DFT-r2SCAN gives rock-salt scandium nitride (shear strain of +2.25% between the [110] and [001] directions) a lowest optical phonon at the zone centre (negative if imaginary) of 301.2 cm⁻¹.
PET-OMAD-S+D3(BJ) (machine-learned potential) predicts that MgZn₂S₃ [P3m1] (ε_biax = +2% in the (0001) plane) has a lowest optical phonon at the zone centre (negative if imaginary) of 58.90 cm⁻¹.
SevenNet-0 (machine-learned potential) gives cubic tungsten trioxide (ε_biax = -0.75% in the (110) plane) a lowest optical phonon at the zone centre (negative if imaginary) of -84.73 cm⁻¹.
DFT-r2SCAN gives a two-dimensional structure of zirconium monochloride (under an in-plane biaxial strain of +0.8%) a lowest optical phonon at the zone centre (negative if imaginary) of 93.62 cm⁻¹.
CHGNet 0.3.0 (machine-learned potential) gives LaSc₂BiO₆ [R32] a lowest optical phonon at the zone centre (negative if imaginary) of -165.3 cm⁻¹.
DFT (LDA) predicts that HfSnO₄ [Cmmm] (-1.5% uniaxial deformation along [010], cell otherwise fixed) has a lowest optical phonon at the zone centre (negative if imaginary) of 73.04 cm⁻¹.
revPBE+D3(BJ) gives matlockite-type bismuth oxychloride (uniaxial [110] strain of +4.5%) a lowest optical phonon at the zone centre (negative if imaginary) of 57.87 cm⁻¹.
MACE-MPA-0 (machine-learned potential) gives La₂MnN₂Cl₂ [I4/mmm] (remark: doubtful: it relaxed to a cell whose proportions differ from the given one's by over 8%) a lowest optical phonon at the zone centre (negative if imaginary) of 78.31 cm⁻¹.